Computed values

crystal	space group	theory	density [g/cc]	cohesion energy [eV/atom]
TlVO3·H2O	P21	r²SCAN	4.71	4.53